tetragonal BaO₃Ti (space group P4mm) ((001) biaxial strain, ε∥ = -3.6%, ε⊥ = 0) was studied in DFT-PBE, where its average nearest-neighbor distance equals 2.053 Å, its minimum first-shell coordination distance d_min of O equals 1.828 Å and its maximum distance from O to its first-shell neighbors equals 1.938 Å.
CrN₅V₄ (space group I4/m) (constrained to the Ti₄CrN₅ lattice) was studied in DFT-r2SCAN, where its average nearest-neighbor distance equals 2.057 Å and its mean distance d_avg of the 6 nearest atoms from the V site equals 2.119 Å.
Within DFT-PBE, Ni2GaAl (space group P4/mmm) (+2% biaxial strain in the (110) plane, other dimensions held) is found to have an average nearest-neighbor distance of 2.550 Å, a minimum first-shell coordination distance d_min of Ga of 2.550 Å and a maximum distance from Ga to its first-shell neighbors of 2.550 Å.
MoSe₈Sn₂W (space group Imm2) (+2.4% [001] uniaxial strain, lateral dimensions fixed) was studied in r²SCAN+rVV10, where its average nearest-neighbor distance equals 2.644 Å, its minimum first-shell coordination distance d_min of Mo equals 2.594 Å and its maximum distance from Mo to its first-shell neighbors equals 2.635 Å.
Within DFT-r2SCAN, C₆Nb₃Ta₂V (space group C2/m) ((100) biaxial strain, ε∥ = +2.25%, ε⊥ = 0) is found to have an average nearest-neighbor distance of 2.191 Å, a minimum first-shell coordination distance d_min of V of 2.196 Å and a maximum distance from V to its first-shell neighbors of 2.236 Å.
Ge₂Si₂TaTi₃ (space group Pmmm) (+4.5% [010] uniaxial strain, lateral dimensions fixed) was studied in DFT-r2SCAN, where its average nearest-neighbor distance equals 2.603 Å, its minimum first-shell coordination distance d_min of Ta equals 2.637 Å and its maximum distance from Ta to its first-shell neighbors equals 3.030 Å.
Within DFT-PBE, CdMgO₆Sn₄ (space group P3m1) (constrained to the MgCdZn₄O₆ lattice) is found to have an average nearest-neighbor distance of 2.016 Å and a mean distance d_avg of the 4 nearest atoms from the Sn site of 2.162 Å.
Ag₃Ni₃Sn₂ (space group Pmm2) (constrained to the Ni₃Pd₃Sn₂ lattice) was studied in DFT-PBEsol, where its average nearest-neighbor distance equals 2.608 Å and its mean distance d_avg of the 12 nearest atoms from the Ag site equals 2.732 Å.
In2Ga2AlAs5 (space group R3m) (+2% uniaxial strain along [1-100], other dimensions held) was studied in DFT-PBE, where its average nearest-neighbor distance equals 2.534 Å, its minimum first-shell coordination distance d_min of As equals 2.479 Å and its maximum distance from As to its first-shell neighbors equals 2.682 Å.
Na₂Nb₃S₆ (space group R32) (+2% [0001] uniaxial strain, lateral dimensions fixed) was studied in DFT-PBEsol, where its average nearest-neighbor distance equals 2.542 Å, its minimum first-shell coordination distance d_min of Nb equals 2.468 Å and its maximum distance from Nb to its first-shell neighbors equals 2.479 Å.
TiReS3Se (space group P3m1) (-3% biaxial strain in the (0001) plane, other dimensions held) was studied in PBE+D3(BJ), where its average nearest-neighbor distance equals 2.408 Å, its minimum first-shell coordination distance d_min of Ti equals 2.371 Å and its maximum distance from Ti to its first-shell neighbors equals 2.516 Å.
Within DFT (LDA), CoIrMn₃Mo₃ (space group Pm) (constrained to the Mo₃Mn₃IrPt lattice) is found to have an average nearest-neighbor distance of 2.450 Å and a mean distance d_avg of the 12 nearest atoms from the Co site of 2.620 Å.
Within DFT-PBE, ordered PbS₀.₅Se₀.₅ (space group R3̄m) (shear strain of +1.5% between the [11̄00] and [0001] directions) is found to have an average nearest-neighbor distance of 3.015 Å, a minimum first-shell coordination distance d_min of Se of 3.075 Å and a maximum distance from Se to its first-shell neighbors of 3.105 Å.
O₂Ti (space group P4₂/nmc) (constrained to the HfO₂ lattice) was studied in DFT-PBE, where its average nearest-neighbor distance equals 1.955 Å and its mean distance d_avg of the 4 nearest atoms from the Ti site equals 1.955 Å.
Within DFT-PBE, a sheet of SSbScSeTe (isotropic in-plane strain of +1%) is found to have an average nearest-neighbor distance of 2.716 Å, a height difference Δz between the highest and lowest atoms of 6.770 Å, a minimum first-shell coordination distance d_min of Se of 2.655 Å and a maximum distance from Se to its first-shell neighbors of 2.830 Å.
Within PBE+D3(BJ), In₂Sb₂SeTe₅ (space group Cm) (constrained to the Bi₂Sb₂SeTe₅ lattice) is found to have an average nearest-neighbor distance of 2.829 Å and a mean distance d_avg of the 5 nearest atoms from the In site of 2.935 Å.
Within DFT-PBE, a sheet of FeI₂ (isotropic in-plane strain of -2.4%) is found to have an average nearest-neighbor distance of 2.805 Å, a height difference Δz between the highest and lowest atoms of 3.297 Å, a minimum first-shell coordination distance d_min of I of 2.805 Å and a maximum distance from I to its first-shell neighbors of 2.805 Å.
Within DFT-PBEsol, CuAu-ordered Ga₀.₅Al₀.₅N (-3% [001] uniaxial strain, lateral dimensions fixed) is found to have an average nearest-neighbor distance of 1.890 Å, a minimum first-shell coordination distance d_min of N of 1.876 Å and a maximum distance from N to its first-shell neighbors of 1.929 Å.
Within DFT-PBEsol, beta-tin Si (space group I41/amd) (+4.5% uniaxial strain along [110], other dimensions held) is found to have an average nearest-neighbor distance of 2.526 Å, a minimum first-shell coordination distance d_min of Si of 2.526 Å and a maximum distance from Si to its first-shell neighbors of 2.648 Å.
Within PBE+D3(BJ), 3R-NbSe₂ ((0001) biaxial strain, ε∥ = -4.5%, ε⊥ = 0) is found to have an average nearest-neighbor distance of 2.559 Å, a minimum first-shell coordination distance d_min of Nb of 2.557 Å and a maximum distance from Nb to its first-shell neighbors of 2.561 Å.
PdPt₃Si₄ (space group Pmc2₁) (-1.5% [100] uniaxial strain, lateral dimensions fixed) was studied in DFT-PBEsol, where its average nearest-neighbor distance equals 2.421 Å, its minimum first-shell coordination distance d_min of Pd equals 2.429 Å and its maximum distance from Pd to its first-shell neighbors equals 2.878 Å.
Within PBE+D3(BJ), HfSnS4 (space group P-3m1) (on the lattice of HfSnSe4) is found to have an average nearest-neighbor distance of 2.598 Å and a mean distance d_avg of the 3 nearest atoms from the S site of 2.598 Å.
Within DFT-PBEsol, BrSi₂Y₃ (space group P3̄m1) (constrained to the Y₃Si₂I lattice) is found to have an average nearest-neighbor distance of 2.883 Å and a mean distance d_avg of the 6 nearest atoms from the Br site of 3.216 Å.
FePd (space group P6₃/mmc) ((0001) biaxial strain, ε∥ = +2%, ε⊥ = 0) was studied in DFT-PBEsol, where its average nearest-neighbor distance equals 2.657 Å, its minimum first-shell coordination distance d_min of Fe equals 2.657 Å and its maximum distance from Fe to its first-shell neighbors equals 2.727 Å.
A sheet of MoReS₄ (constrained to the MoReSe₄ lattice) was studied in DFT-PBE, where its average nearest-neighbor distance equals 2.403 Å, its height difference Δz between the highest and lowest atoms equals 3.066 Å and its mean distance d_avg of the 3 nearest atoms from the S site equals 2.421 Å.
HgMn₂SeTe₂ (space group P3m1) (constrained to the Zn₂HgSeTe₂ lattice) was studied in DFT-PBEsol, where its average nearest-neighbor distance equals 2.596 Å and its mean distance d_avg of the 4 nearest atoms from the Mn site equals 2.610 Å.
Within PBE+D3(BJ), Mo4SSe7 (space group Pm) (+2.4% uniaxial strain along [100], other dimensions held) is found to have an average nearest-neighbor distance of 2.500 Å, a minimum first-shell coordination distance d_min of Se of 2.524 Å and a maximum distance from Se to its first-shell neighbors of 2.553 Å.
10H-SZn (+2.4% [0001] uniaxial strain, lateral dimensions fixed) was studied in DFT-PBE, where its average nearest-neighbor distance equals 2.371 Å, its minimum first-shell coordination distance d_min of Zn equals 2.371 Å and its maximum distance from Zn to its first-shell neighbors equals 2.396 Å.
Within DFT-PBEsol, CsI₃Pb (space group I4/mcm) (+3.6% [100] uniaxial strain, lateral dimensions fixed) is found to have an average nearest-neighbor distance of 3.333 Å, a minimum first-shell coordination distance d_min of I of 3.173 Å and a maximum distance from I to its first-shell neighbors of 3.196 Å.
NbS₄Ti (space group P6̄m2) (shear strain of +3.38% between the [112̄0] and [11̄00] directions) was studied in r²SCAN+D3(BJ), where its average nearest-neighbor distance equals 2.442 Å, its minimum first-shell coordination distance d_min of Ti equals 2.421 Å and its maximum distance from Ti to its first-shell neighbors equals 2.448 Å.
Mo₃Si (space group Pm3̄n) (constrained to the Cr₃Si lattice) was studied in DFT-PBE, where its average nearest-neighbor distance equals 2.322 Å and its mean distance d_avg of the 14 nearest atoms from the Mo site equals 2.621 Å.
A sheet of Ge₂S₄Se₃Sn₂Te (isotropic in-plane strain of +1.6%) was studied in DFT-PBEsol, where its average nearest-neighbor distance equals 2.539 Å, its height difference Δz between the highest and lowest atoms equals 3.268 Å and its maximum distance from Ge to its first-shell neighbors equals 2.741 Å.